Simulation summary

harmonic transition-state theory on rev-vdW-DF2 gives H abstraction from NH3* forming NH2* and H* on Ru(0001) functionalized with 1.9 acac per nm² (1.59 nm² cell, acac: acetylacetonate) (remark: this method missed its lab check on clean surfaces' barriers; the barrier may be too high, as the path starts above the reactants' lowest state; any barrier to entering the layer is left out) a log10 of the unblocked reaction probability per gas-surface encounter at 300 °C (no blocking by the layer) of -2.9.

harmonic transition-state theory on r²SCAN+rVV10//rev-vdW-DF2 gives the reaction Ir(EtCp)(cod)* → Ir(EtCp)* + cod* on Ir(111) precovered with 7.4 O per nm² (1.61 nm² cell, cod: 1,5-cyclooctadiene) (remark: the same calculation in rev-vdW-DF2 missed its lab check on clean surfaces' barriers; DFT didn't follow the whole path; may be too fast, as any rise to the separated fragments isn't counted) a log10 of the unblocked reaction probability per gas-surface encounter at 300 °C (no blocking by the layer) of -6.6.

harmonic transition-state theory on r²SCAN+rVV10//rev-vdW-DF2 gives the reaction Rh(acac)(CO)2* → Rh(CO)2* + acac* on Rh(111) precovered with 23.5 B per nm² (1.57 nm² cell, acac: acetylacetonate) (remark: the same calculation in rev-vdW-DF2 missed its lab check on clean surfaces' barriers; the layer has a lower arrangement that the search missed; the saddle has no imaginary mode on a rigid slab; the surface itself rearranges; the search may have missed a lower arrangement of the layer; the slab's lower magnetic state isn't used; may be too fast, as any rise to the separated fragments isn't counted) a base-10 logarithm of the reactive sticking coefficient at 300 °C of 0.0.

harmonic transition-state theory on RPBE//rev-vdW-DF2 gives the reaction MoF6* → MoF5* + F* on Mo(110) precovered with 5.3 H per nm² (1.12 nm² cell) (remark: any barrier to entering the layer is left out; DFT didn't follow the whole path; the saddle is mainly another motion than the bond's breaking; may be too fast, as any rise to the separated fragments isn't counted; further bonds break past the saddle) a log10 of the unblocked reaction probability per gas-surface encounter at 300 °C (no blocking by the layer) of 0.0.

harmonic transition-state theory on r²SCAN+rVV10//rev-vdW-DF2 gives the reaction Cu(acac)2* → Cu(CH3C(O)CHC(CH2)O)(acac)* + H* on Al-terminated θ-CuAl2(001) precovered with 3.8 CH3 per nm² (1.83 nm² cell, acac: acetylacetonate) (remark: the same calculation in rev-vdW-DF2 missed its lab check on clean surfaces' barriers; the surface itself rearranges; the search may have missed a lower arrangement of the layer; may be too fast, as any rise to the separated fragments isn't counted) a log10 of the unblocked reaction probability per gas-surface encounter at 300 °C (no blocking by the layer) of 0.0.

harmonic transition-state theory on RPBE//rev-vdW-DF2 predicts that the splitting of adsorbed SiF4 into adsorbed SiF3 and one F adatom on the Si-terminated (112) face of tetragonal MoSi2 precovered with fluorine at an areal density of 14.5 atoms/nm² (1.24 nm² surface supercell) (remark: the layer has a lower arrangement that the search missed; the surface itself rearranges; counts from the reactant's rearranged layer; the top may be too high, as its layer is in a higher form than the reactant's; may include a further rebuilding of the surface; only an estimate, as no saddle converged) has a log10 of the unblocked reaction probability per gas-surface encounter at 300 °C (no blocking by the layer) of -42.3.